r2SCAN meta-GGA gives InTi₃ (I4/mmm) a Fermi velocity of 2.28 10⁵ m/s.
r2SCAN meta-GGA gives SnCoZr (P6̄2m) a Fermi velocity of 3.16 10⁵ m/s.